r²SCAN with semicore states predicts that a Zn atom (bonded to 4 O at 1.95 to 2.01 Å) (the lower in coupling of 2 such) in amorphous GaZnO_x (Ga/Zn = 1/1) (no defects, quench #4) (remark: such values missed their lab check; a learned potential made the glass; the sign means little, as η is near 1) has a ⁶⁷Zn C_Q of -13.4 MHz.
r2SCAN meta-GGA gives a Zn atom (bonded to 4 O; 3.33 Å from the defect) at an O vacancy holding one H (charge -1; as H on metal; the missing O was bonded to 2 Ga and 1 Zn; nearest metals Ga at 1.4 Å, Ga at 1.6 Å, Zn at 1.7 Å, Zn at 3.2 Å and Zn at 3.3 Å) in amorphous GaZnO_x (Ga/Zn = 1/5) (remark: such values missed their lab check; a learned potential made the glass; it may ionize in a larger cell; metals trap two of the electrons, and in HSE06 such forms are almost never as stable as charge +1; the sign means little, as η is near 1) a ⁶⁷Zn C_Q of 14.6 MHz and a quadrupolar asymmetry parameter η_Q of 0.96.
LAK on r²SCAN geometries predicts that a Zn atom (bonded to 4 O; 3.23 Å from the defect) at interstitial H (charge +1; as a hydroxyl; nearest metals In at 2.5 Å, In at 2.7 Å, In at 2.8 Å, Zn at 2.9 Å and Zn at 3.1 Å) in In-Ga-Zn oxide (amorphous, 2:1:3 metal atomic ratio) (remark: such values missed their lab check; a learned potential made the glass) has a ⁶⁷Zn C_Q of 27.0 MHz.
LAK on r²SCAN geometries predicts that a Zn atom (bonded to 5 O; 2.47 Å from the defect) at interstitial H (charge +1; as a hydroxyl; nearest metals Zn at 2.4 Å, Zn at 2.4 Å, Zn at 2.5 Å, In at 2.8 Å and Ga at 2.8 Å) in In-Ga-Zn oxide (amorphous, 1:3:6 metal atomic ratio) (remark: such values missed their lab check; a learned potential made the glass; includes a lasting rearrangement of the glass) has a ⁶⁷Zn C_Q of 22.0 MHz.
r2SCAN meta-GGA predicts that a Zn atom (bonded to 4 O; 3.68 Å from the defect) at an O vacancy (charge 0; the missing O was bonded to 2 In and 2 Zn; nearest metals Zn at 1.7 Å, In at 2.1 Å, In at 2.1 Å, Zn at 2.7 Å and Zn at 3.3 Å) in amorphous InZnO_x (In/Zn = 1/2) (remark: such values missed their lab check; a learned potential made the glass; it may ionize in a larger cell) has a ⁶⁷Zn C_Q of 15.9 MHz and a quadrupolar asymmetry parameter η_Q of 0.40.
LAK on r²SCAN geometries predicts that a Zn atom (bonded to 4 O; 2.60 Å from the defect) at interstitial H (charge -1; as a hydroxyl; nearest metals Zn at 2.4 Å, Zn at 2.5 Å, Zn at 2.6 Å, Zn at 2.6 Å and Ga at 3.2 Å) in amorphous GaZnO_x (Ga/Zn = 1/2) (remark: such values missed their lab check; a learned potential made the glass; metals trap two of the electrons, and in HSE06 such forms are almost never as stable as charge +1; includes a lasting rearrangement of the glass) has a ⁶⁷Zn C_Q of 39.4 MHz.
LAK on r²SCAN geometries gives a Zn atom (bonded to 4 O at 1.94 to 1.99 Å) in amorphous InZnO_x (In/Zn = 1/5) (no defects, quench #4) (remark: such values missed their lab check; a learned potential made the glass) a ⁶⁷Zn C_Q of 8.5 MHz.
HSE06 on r²SCAN geometries gives a Zn atom (bonded to 5 O; 3.39 Å from the defect) at an O vacancy holding one H (charge -1; as H on metal; the missing O was bonded to 1 In and 3 Zn; nearest metals Zn at 1.9 Å, Zn at 2.0 Å, Zn at 2.1 Å, In at 2.2 Å and Zn at 3.1 Å) in amorphous InZnO_x (In/Zn = 1/3) (remark: such values missed their lab check; a learned potential made the glass; it may ionize in a larger cell; metals trap two of the electrons, and in HSE06 such forms are almost never as stable as charge +1) a ⁶⁷Zn C_Q of 20.2 MHz.